Computed values

With r²SCAN with HSE06 band edges, we obtain for fluorine at the oxygen position in ordered Ba0.75Sr0.25O (Cmmm, no. 65) (4i site at (0, 0.26, 0)) (remark: further charges may be stable) a transition level above valence band (+1/0) of 3.40 eV and a transition level below conduction band (+1/0) of 0.00 eV.

Calculations on lithium at the zinc position in ordered Mg0.25Zn0.75Se (P-43m, no. 215) with r²SCAN with HSE06 band edges (remark: further charges may be stable) yield a transition level above valence band (0/-1) of 0.40 eV and a transition level below conduction band (0/-1) of 2.24 eV.